{"formula": "PdCuIn4", "sg": "P4/mmm", "xc": "HSE12s", "remark": "doubtful", "density of states within about 0.4 eV of the Fermi energy [states/eV per atom]": 0.317}
{"formula": "Zr2Ti2CrN5", "sg": "R3m", "case": "neutral zirconium vacancy (V_Zr) (site 2 of 2), 40-atom cell", "xc": "DFT-PBEsol", "density of states within about 0.4 eV of the Fermi energy [states/eV per atom]": 0.363, "spin polarization P close to the Fermi level [%]": 3.03, "largest single-site spin moment (m_max) [Bohr magnetons]": 2.040}
{"formula": "Ca3IrAl3Si2(10-10) slab", "sg": "P-62m", "case": "5.9 Å film", "xc": "rev-vdW-DF2", "density of states within about 0.2 eV of the Fermi energy [states/eV per atom]": 1.222}
{"formula": "tetragonal Pt3Al", "sg": "P4/mbm", "case": "chromium substitutional on platinum (Cr_Pt) (site 1 of 3), 1 in 24", "xc": "r2SCAN+rVV10", "substitutional energy [eV]": 0.15}
{"formula": "Hf2S3(11-20) slab", "sg": "R-3", "case": "9.1 Å film", "xc": "SevenNet-0 (machine-learned potential)", "surface formation energy [J/m2]": 0.65}
{"formula": "BaGeP2(110) slab", "sg": "I-42d", "case": "5.1 Å film", "xc": "r2SCAN+SOC", "remark": "doubtful: it includes the strain energy of another functional's geometry", "surface formation energy [J/m2]": 0.47}
{"formula": "SiO2", "sg": "P1", "case": "Sb substituting for Si (site 1 of 4), 1 in 16", "xc": "DFT-r2SCAN", "remark": "doubtful: it includes the strain energy of another functional's geometry", "substitutional energy [eV]": 6.46}
{"formula": "Ba2SnPbRh2Ge4", "sg": "Amm2", "xc": "DFT-PBEsol", "formation energy [eV atom⁻¹]": -0.57}
{"formula": "HgZn3Se2Te2", "sg": "P3m1", "case": "bismuth substitutional on selenium (Bi_Se) (next to 4 Zn), 1 in 8", "xc": "MS-B86bl", "remark": "doubtful: it includes the strain energy of another functional's geometry", "substitutional energy [eV]": 2.11}
{"formula": "TaNb2Ge2(100) slab", "sg": "P4/mbm", "case": "10.2 Å film", "xc": "MS0", "work function [eV]": 4.24}
{"formula": "NbW6Mo", "sg": "P4/mmm", "xc": "DFT-PBEsol", "density of states within about 0.4 eV of the Fermi energy [states/eV per atom]": 0.436}
{"formula": "Sc8BiSb5", "sg": "I-4", "case": "tin substitutional on antimony (Sn_Sb) (site 1 of 2), 1 in 10", "xc": "DFT-r2SCAN", "density of states within about 0.4 eV of the Fermi energy [states/eV per atom]": 0.941}
{"formula": "purple plague (AuAl2)", "sg": "Fm-3m", "case": "(311) surface, 16.3 Å film", "xc": "DFT-PBEsol", "work function [eV]": 4.64}
{"formula": "Sr4RuGaO8", "sg": "Cmmm", "xc": "HLE16", "remark": "not the ground state", "calculated occupied-unoccupied gap [eV]": 0.946}
{"formula": "Ta3Mo2", "sg": "R-3m", "case": "zirconium substitutional on tantalum (Zr_Ta) (next to 7 Mo and 7 Ta), 1 in 21", "xc": "DFT-r2SCAN", "a-axis length [angstrom]": 4.538, "cell length c [angstrom]": 14.32, "average nearest-neighbor distance at the 14-coordinate dopant site [angstrom]": 3.020, "relative change in mean atomic volume [%]": 0.578}
{"formula": "Zr3TiNb2N6", "sg": "P1", "case": "neutral Zr vacancy (site 3 of 3), 24-atom cell, from the pure elements", "xc": "DFT-PBEsol", "defect formation enthalpy ΔH_f [eV]": 2.82}
{"formula": "MgGe2I6", "sg": "P-1", "case": "neutral magnesium vacancy (V_Mg), 36-atom cell", "xc": "LAK", "calculated widest DOS gap near the Fermi level E_F [eV]": 2.458, "calculated occupied-unoccupied gap [eV]": 0.000}
{"formula": "Mn2FeNi", "sg": "I-4m2", "case": "(100) surface, 7.0 Å film", "xc": "SOGGA", "remark": "doubtful", "density of states within about 0.2 eV of the Fermi energy [states/eV per atom]": 1.337, "spin polarization P close to the Fermi level [%]": -18.04, "largest single-site spin moment (m_max) [Bohr magnetons]": 3.243}
{"formula": "TiCo2P2(11-20) slab", "sg": "P-3m1", "case": "3.6 Å film", "xc": "DFT-PBEsol", "calculated VBM–CBM gap [eV]": 0.00}
{"formula": "ordered Mo0.5W1.5S3", "sg": "Pm", "xc": "DFT-r2SCAN", "D_calc [g/cm3]": 8.358, "mean NN distance [angstrom]": 2.396, "a-axis length [angstrom]": 6.155, "lattice constant b [angstrom]": 3.215, "cell length c [angstrom]": 8.647, "lattice parameter β (conventional cell) [deg]": 102.8}
{"formula": "CaCuO2", "sg": "P4/mmm", "case": "P substituting for O, 1 in 16", "xc": "DFT-HSE06", "density of states within about 0.4 eV of the Fermi energy [states/eV per atom]": 0.159}
{"formula": "La4Zn4Si3Ge", "sg": "Imm2", "xc": "DFT-PBEsol", "calculated VBM–CBM gap [eV]": 0.00}
{"formula": "La2Rh3AlSi4", "sg": "P-4m2", "case": "neutral silicon vacancy (V_Si) (site 2 of 3), 30-atom cell, from the pure elements", "xc": "rev-vdW-DF2", "remark": "doubtful: it includes the strain energy of another functional's geometry", "defect formation enthalpy ΔH_f [eV]": 1.93}
{"formula": "Sc2NbSi2(101) slab", "sg": "P4/mbm", "case": "13.0 Å film", "xc": "DFT-HSE06", "calculated VBM–CBM gap [eV]": 0.00}
{"formula": "PbSi7C2", "sg": "Cm", "xc": "DFT (LDA)", "density of states within about 0.4 eV of the Fermi energy [states/eV per atom]": 0.092}
{"formula": "AgS2", "sg": "Pa-3", "xc": "v2-sregTM", "density of states within about 0.4 eV of the Fermi energy [states/eV per atom]": 0.459}
{"formula": "WPd12Sn3", "sg": "P4/mmm", "case": "Pt substituting for Pd (site 3 of 5), 8.33% Pt", "xc": "DFT-r2SCAN", "density of states within about 0.4 eV of the Fermi energy [states/eV per atom]": 0.495}
{"formula": "Y5ZrSb6", "sg": "C2/m", "case": "(010) surface, 12.8 Å film", "xc": "DFT-PBEsol", "density of states within about 0.2 eV of the Fermi energy [states/eV per atom]": 0.340}
{"formula": "MgZr2In", "sg": "I4/mmm", "xc": "PET-OMat-S (machine-learned potential)", "formation energy [eV atom⁻¹]": -0.18}
{"formula": "SrPbSn2O6", "sg": "I-42m", "xc": "rSCAN", "remark": "doubtful: the cell and its end members may not have kept one structure", "mixing enthalpy with respect to I4/mcm SrSnO3 and I4/mcm PbSnO3 [meV/atom]": -1.862}
{"formula": "HfTi4MoN6(110) slab", "sg": "C2/m", "case": "8.6 Å film", "xc": "DFT-PBEsol", "work function [eV]": 3.18}
{"formula": "CsSnF2Br", "sg": "Cm", "xc": "DFT-r2SCAN", "remark": "doubtful", "CBM effective mass [m_0]": 0.94}